When a near-interface Si dangling bond backed by three N, Si3N4 on GaN(1-100) (5.0 Å from interface 2 on the amorphous Si3N4 side) is calculated with HISS (remark: one site in one model; a metastable level in HSE06; the same calculation in HSE06 missed its lab check), the +1/0 trap level above the GaN valence band edge is 3.88 eV and the 0/-1 trap level above the GaN valence band edge is 3.82 eV.